1. L10 NiFe (P4/mmm), (110) surface, 8.7 Å film: LDA magnetic moment 1.6 μ_B/atom
2. monoclinic Bi1 In1 Se3 (P2_1/m), sheet, layer count 2: PBE+D3 cleaving energy 0.4 J m⁻²
3. (11-20)-oriented hexagonal Pd1 Se1 surface (P6_3/mmc), t_film = 3.8 Å: PBEsol work function 4.7 eV
4. rhombohedral As5 Ga4 In1 (R3m): PET-OMat-S (machine-learned potential) E_f -0.3 eV per atom